Calculated properties

PET-OMAD-S (machine-learned potential) predicts that BiCs2SbS4 [R3m, rhombohedral] (1:1 superlattice) has a G_Hill of 19.00 GPa, an E_Hill of 48.94 GPa, a stiffness matrix element C11 of 59.63 GPa, a stiffness matrix element C12 of 25.20 GPa, a stiffness matrix element C13 of 25.58 GPa and a stiffness matrix element C33 of 76.49 GPa.

PET-OMat-S (machine-learned potential) predicts that CdMg3Ca2Ba2 [Fmmm, orthorhombic] (1:1 superlattice) has a G_Hill of 12.24 GPa, an E_Hill of 30.45 GPa, a max. Γ phonon freq. (computed cell) of 183.5 cm⁻¹, a ν_VRH of 0.243, a longitudinal acoustic velocity (polycrystalline average) of 3.377 km/s and a speed of sound (shear waves, polycrystal) of 1.966 km/s.

DFT (LDA) gives InAlRh2 [Fm-3m, cubic] (1:1 superlattice) an average DOS within approximately ±0.4 eV of the Fermi level of 0.452 states/eV per atom.

DFT (PBEsol) predicts that In4SbAs2P [Cm, monoclinic] (1:1 superlattice) has an atomic volume of 29.0 Å³/atom.

OFR2 gives Ga2Ag3Cu3Ca4 [R-3m, rhombohedral] (1:1 superlattice) an average DOS within approximately ±0.4 eV of the Fermi level of 0.491 states/eV per atom.

DFT (r2SCAN) gives InRbAsH [P6_3mc, hexagonal] an atomic volume of 26.5 Å³/atom.

DFT (PBEsol) gives NiCoTa4 [Cmmm, orthorhombic] (2:2 superlattice) an atomic volume of 15.1 Å³/atom.

WC gives InAlMn6Cr4 [P4/mmm, tetragonal] (1:1 superlattice) a calculated bandgap energy of 0.00 eV.